DFT results

[RPBE-D3//r2SCAN+rVV10] CF4 adsorbed on amorphous SiO2 with 4.1 OH per nm², coverage 0.69 per nm², intact (remark: the same calculation in r2SCAN+rVV10 missed its lab check; one small patch, and a learned potential made the glass; the surface is metastable, as it has a lower form): ΔE_ads (negative means binding) = -0.21 eV
[HSE06-D3//r2SCAN+rVV10] CH3F adsorbed on Si(100)-(2×1) with one OH and one H per dimer, all OH on the same side of the row, 0.85 intact molecules per nm² (remark: not checked against measurements): ΔE_ads (negative means binding) = -0.31 eV